First-principles data

Within RS-DDH, Al₂ScYN₄ [C2/m] (+1.5% biaxial strain parallel to (001)) is found to have a computed minimum direct band gap of 2.606 eV.
Within hybrid DFT (HSE06), NaAlSnTeSe3 [P1] (at 2 GPa) is found to have a computed minimum direct band gap of 2.853 eV.